How well do first-principles methods describe R-phase BiFeO3?

Néel temperature. Calculations give 653 K with DFT-r2SCAN, 655 K with r²SCAN linear response, Monte Carlo and 545 K with r²SCAN+U fit to orders, Monte Carlo. Measurements give 645 K (rhombohedrally distorted perovskite).